Calculated properties

With transition-state theory on optB88-vdW//r²SCAN+rVV10, we obtain for the reaction [C5H7O2]* + WCl5 → Cl* + [C5H7O2]WCl4 at a full inhibitor layer of acetylacetone (enol) (bound by Hacac + NH2* → C5H7O2* + NH3; 3.4 per nm²), less one molecule per cell, on amorphous Si3N4 with 4.3 NH2 and 4.3 NH per nm² (1.16 nm² cell, gas at 10 Pa) (remark: not checked against measurements; its edge-sharing tetrahedra may be unusually reactive; one patch of a glass that a learned potential made; the slab has a lower form; with estimated vibrations) a log10 of the rate constant of the reaction from the adsorbed state in s⁻¹ (400 °C) of -13.2.

With transition-state theory on optB88-vdW//r²SCAN+rVV10, we obtain for the reaction [C6H6N]* + Hf(NMe2)4 → NMe2* + [C6H6N]Hf(NMe2)3* (Hf(NMe2)4 = tetrakis(dimethylamido)hafnium) at a full inhibitor layer of aniline (bound by aniline + OH* → C6H6N* + H2O; 2.3 per nm²) on hydroxylated monoclinic ZrO2(-111), with 4.5 bridging OH per nm² (1.33 nm² cell, gas at 10 Pa) (remark: not checked against measurements; from a constrained structure, not a true saddle; the top may be a constrained point on the way into the layer; with estimated vibrations) a log10 of the rate constant of the reaction from the adsorbed state in s⁻¹ (250 °C) of 2.2.

With transition-state theory on rev-vdW-DF2//r²SCAN+rVV10, we obtain for the reaction O-H* + Ru(chd)(CO)3 → O-Ru(CO)3(chd·H)* (Ru(chd)(CO)3 = tricarbonyl(1,3-cyclohexadiene)ruthenium) at a full inhibitor layer of butylphosphonic acid (bound by BuPO3H2 + OH* → PC4H10O3* + H2O; 0.7 per nm²) on methylated a-SiO$_{2}$ slab modeling SiOCH, bearing 2.8 Si-CH$_{3}$ groups and 1.4 OH groups per nm² (at a gas pressure of 10 Pa, in a 1.45 nm² simulation cell) (remark: not checked against measurements; a higher saddle may lie on the way; an unconfirmed saddle; one patch of a glass that a learned potential made; the slab may have a lower form; with estimated vibrations) a log10 of the rate constant of the reaction from the adsorbed state in s⁻¹ (250 °C) of -17.2.

Calculations on the reaction Si(nPr)Cl3 → SiC3H7Cl2* + Cl* (Si(nPr)Cl3 = trichloro(propyl)silane) on amorphous Al2O3 with 7.2 OH per nm² (1.11 nm² cell, gas at 10 Pa) with transition-state theory on ωB97M-V//r²SCAN+rVV10 (remark: r2SCAN+rVV10 missed its lab check on sticking probabilities; includes a surface proton's move; one patch of a glass that a learned potential made; the slab has a lower form; with estimated vibrations) yield a log10 of the rate constant of the reaction from the adsorbed state in s⁻¹ (250 °C) of 7.0.

With transition-state theory on optB88-vdW//r²SCAN+rVV10, we obtain for the reaction Ti(NMe2)4 → Ti(NMe2)3* + NMe2* (Ti(NMe2)4 = tetrakis(dimethylamido)titanium) at a full inhibitor layer of acetylacetone (enol) (bound by Hacac → C5H7O2* + ½ H2; 2.5 per nm²) on bare Ru(0001) (1.57 nm² cell, gas at 10 Pa) (remark: not checked against measurements; from a constrained structure, not a true saddle; the inhibitors move aside, over an unknown barrier; with estimated vibrations) a log10 of the rate constant of the reaction from the adsorbed state in s⁻¹ (250 °C) of -13.6.

Calculations on the reaction Mo(CO)6 → Mo(CO)5* + CO* at a full inhibitor layer of thiophene (bound by thiophene → C4H4S*; 2.7 per nm²) on clean W(110) (at a gas pressure of 10 Pa, in a 1.48 nm² simulation cell) with transition-state theory on optB88-vdW//r²SCAN+rVV10 (remark: not checked against measurements; from a constrained structure, not a true saddle; the top may be a constrained point on the way into the layer; with estimated vibrations) yield a log10 of the rate constant of the reaction from the adsorbed state in s⁻¹ (250 °C) of 2.5.

With transition-state theory on ωB97M-V//r²SCAN+rVV10, we obtain for the reaction O-H* + HfCp(NMe2)3 → O-Hf(C5H5)(NMe2)2* + HNMe2 (HfCp(NMe2)3 = (cyclopentadienyl)tris(dimethylamido)hafnium) at a full inhibitor layer of butyltrihydroxysilane (bound by Si(nBu)(OH)3 + OH* → SiC4H11O3* + H2O; 4.2 per nm²), less one molecule per cell, on a-HfO$_{2}$ (6.7 OH/nm²) (at a gas pressure of 10 Pa, in a 1.19 nm² simulation cell) (remark: not checked against measurements; a lower path may exist; from a constrained structure, not a true saddle; one patch of a glass that a learned potential made; the reference layer relaxed to a lower form; with estimated vibrations) a log10 of the rate constant of the reaction from the adsorbed state in s⁻¹ (250 °C) of -32.9.

With transition-state theory on rev-vdW-DF2//r²SCAN+rVV10, we obtain for the reaction [C4H9S]* + Hf(NMe2)4 → NMe2* + [C4H9S]Hf(NMe2)3 (Hf(NMe2)4 = tetrakis(dimethylamido)hafnium) at a full inhibitor layer of butanethiol (bound by BuSH → C4H9S* + ½ H2; 5.6 per nm²) on bare TiN(100) slab (at a gas pressure of 10 Pa, in a 1.78 nm² simulation cell) (remark: not checked against measurements; from a constrained structure, not a true saddle; its electronic state is in doubt; the reference layer relaxed to a lower form; with estimated vibrations) a log10 of the rate constant of the reaction from the adsorbed state in s⁻¹ (250 °C) of -60.7.

Calculations on the reaction SiMe3(NMe2) → SiMe3* + NMe2* (SiMe3(NMe2) = (dimethylamino)trimethylsilane) on clean Cu(110) (at a gas pressure of 10 Pa, in a 1.08 nm² simulation cell) with transition-state theory on optB88-vdW//r²SCAN+rVV10 (remark: r2SCAN+rVV10 missed its lab check on sticking probabilities; a lower path may exist; with estimated vibrations) yield a log10 of the rate constant of the reaction from the adsorbed state in s⁻¹ (250 °C) of -2.5.

With transition-state theory on HSE06-D3(BJ)//r²SCAN+rVV10, we obtain for the reaction SiMe3(NMe2) → SiMe3* + NMe2* (SiMe3(NMe2) = (dimethylamino)trimethylsilane) on a-Ta$_{2}$O$_{5}$ (4.7 OH/nm²) (at a gas pressure of 10 Pa, in a 1.27 nm² simulation cell) (remark: r2SCAN+rVV10 missed its lab check on sticking probabilities; one patch of a glass that a learned potential made; the slab has a lower form; with estimated vibrations) a log10 of the rate constant of the reaction from the adsorbed state in s⁻¹ (250 °C) of 5.2.

With transition-state theory on optB88-vdW//r²SCAN+rVV10, we obtain for the reaction MoCl5 → MoCl4* + Cl* at a full inhibitor layer of 1-octanethiol (bound by OctSH → C8H17S* + ½ H2; 5.9 per nm²), less one molecule per cell, on bare Mo(110) (1.54 nm² cell, gas at 10 Pa) (remark: not checked against measurements; each molecule is taken to wait as the bound ion; from a constrained structure, not a true saddle; the adsorbed precursor is ionized, so this holds only at about one per cell; the inhibitors move aside, over an unknown barrier; the reference layer relaxed to a lower form; the top may be a constrained point on the way into the layer; with estimated vibrations) a log10 of the rate constant of the reaction from the adsorbed state in s⁻¹ (400 °C) of 4.2.